Calculated properties

Task: estimate the r²SCAN ΔSCF on r²SCAN+rVV10 geometries result for a Co atom (in a molecule with no bond to the surface; bonded to 5 C and Co; one of 2 alike) of intact adsorbed dicobalt hexacarbonyl tert-butylacetylene on am-SiO2 with a surface OH concentration of 4.1 per nm² (at a coverage of 0.69/nm²) (remark: not checked against measurements; one small patch, and a learned potential made the glass; the surface is metastable, as it has a lower form; less sure for a transition metal in a compound).
Answer: initial-state part of the Co 2p3/2 shift (relative to Co bonded to 5 C and Co in gaseous CCTBA) -0.02 eV